formula; space group; system; method; remark; result
O interstitial close to the Ge(001)/HfO2 interface; -; 0.5 Å into the Ge from interface 1, the upper (001) face of Ge against HfO2, bonded to 2 Ge at charge +2, bonded to 1 Ge + 1 Hf at charge -2; HISS; "one site in one model; one charge is only metastable; includes a wider rearrangement of the stack; not converged with the cell's size; the same calculation in HSE06 missed its lab check"; thermodynamic transition level ε(+2/+1) relative to the Ge valence band maximum 1.03 eV
BH2 adsorbed on Mo(110) precovered with 2.3 (Cp) per nm²; -; 1.75 nm² cell; rev-vdW-DF2; this method missed its lab check on clean surfaces; formation energy w.r.t. BH3(g) + H2(g) -2.53 eV
gas-phase dissociative electron attachment e⁻ + AsH(OiPr)2 → As(OiPr)2 + H⁻; -; -; PBE0-D3(BJ)//ωB97X-D3(BJ); not checked against measurements; thermochemical threshold E_th(0 K) 2.21 eV
the aqueous oxidation of the Si-Si bond of Si(OH)2-Si on an edge of a ten-atom cage cut from silicon and capped with H, as on a (100) face (a cluster model of silicon) by H2O2 with HCl; -; 3 further explicit waters, etchant at 1 mol/L, its parts already together, multistep oxidation; PBE0-D3(BJ)/SMD//B3LYP-D4; this method missed its lab check; "Δ‡G at 25 °C (greatest increase from the reactants or any preceding local minimum) 82.0 kJ/mol; log10 of the Eyring rate constant per bond (s⁻¹) at 25 °C and 1 M preassociated etchant -1.6"
In on Si's site in free-standing monolayer WSi2N4; -; -; hybrid DFT (HSE06); "an unsure charge correction; such values missed their lab check"; "transition level ε(−1/−2) measured from the VBM 2.72 eV; transition level ε(−1/−2) measured down from the CBM -0.09 eV; ε(-1/-2) − E_vac -2.76 eV"
α-quartz SiO2(10-10) surface with 7.6 vicinal Si-OH groups per nm²; -; etch step (*O)3SiF + HF(g) → (*O)2SiF2 + *OH (HF breaking the Si-O back bond), periodic slab with a lateral area of 1.31 nm²; r2SCAN+rVV10; not checked against measurements; "ΔE_ads prior to reaction (< 0 when bound) -0.75 eV; ΔE_rxn from isolated reactants to product -0.46 eV"
rock salt MgO; -; substitutional Sb on the Mg site, [defect] = 1×10²⁰ cm⁻³, q = -1, ignoring scattering from mobile carriers; PBEsol (partly with r2SCAN force constants) + T-matrix and Boltzmann transport; "the same calculation in r2SCAN missed its lab check on dopants that give free carriers; the defect's scattering is probably a little low"; "mode-averaged phonon-defect scattering rate at ν = 2 THz 780 ns⁻¹; mode-averaged phonon-defect scattering rate at ν = 3 THz 400 ns⁻¹; mode-averaged phonon-defect scattering rate at ν = 4 THz 410 ns⁻¹; mode-averaged phonon-defect scattering rate at ν = 6 THz 340 ns⁻¹; mode-averaged phonon-defect scattering rate at ν = 8 THz 240 ns⁻¹; mode-averaged phonon-defect scattering rate at ν = 12 THz 280 ns⁻¹"
clean β-Si3N4(10-10) slab; -; "surface N atom (bonded to 3 Si; 2.0 Å below the adsorbate-free surface's top heavy atom; N-Si 1.74 to 1.77 Å; one of 2 alike) beside reacted SiH4 (split into SiH3 (on N) and H (on Si)), adsorbed at an areal density of 0.76/nm²"; r2SCAN on r2SCAN+rVV10 geometries; other products may be lower; "Bader charge on N in the ground state -2.32 e; N Bader charge (core-hole state, incl. hole charge) -1.74 e; range (max − min) of N 1s shifts over like atoms in the initial-state approximation 0.30 eV"
bare GaN(10-10) surface; -; one impact of a neutral 15 eV Ar atom, 0 K slab, normal-incidence trajectory whose line lies 1.79 Å from N at the top and 1.80 Å from Ga 0.3 Å under the top, taken at the projectile's force maximum; DFT (r2SCAN); "not checked against measurements; one trajectory, not a mean"; P.E. w.r.t. the resting slab and a non-interacting projectile 10.07 eV
cubic Y2O3; Ia-3; interstitial H, net spin 0 μB at charge +1 and 1 μB at charge 0; r2SCAN + one-dimensional multiphonon theory with HSE06 coupling; "one charge is never the lowest (negative U); from an extrapolated curve; such values missed their lab check badly, and real capture can be far faster"; electron capture cross section by direct multiphonon emission at 300 K for the defect in charge state +1 6.9e-15 cm²
A-La2O3; -; substitutional Co on the La site, charge -2, spin 1, about C1 symmetry, nucleus: Co with 3 O at 1.91 to 2.29 Å and 2 La at 3.08 to 3.10 Å, part of the defect and with the most spin; r2SCAN on HSE06 geometries; -; Voronoi spin population of the atom 1.949 electrons
CHCHCCHC* → CHCHCCH* + C* on Rh(100); -; -; RPBE//rev-vdW-DF2; not checked against measurements; reaction energy E_rxn, non-interacting separate adsorbates -0.82 eV